Simulation summary

## BP (F-43m), in tension along [110], other stresses relaxed
r2SCAN results
distance between the B-P neighbours that the load stretches most (at 0% tensile strain): 1.964 Å
distance between the B-P neighbours that the load stretches most (at 1% tensile strain): 1.973 Å
distance between the B-P neighbours that the load stretches most (at 2.5% tensile strain): 1.988 Å
distance between the B-P neighbours that the load stretches most (at 5% tensile strain): 2.015 Å
distance between the B-P neighbours that the load stretches most (at 7.5% tensile strain): 2.043 Å
distance between the B-P neighbours that the load stretches most (at 10% tensile strain): 2.071 Å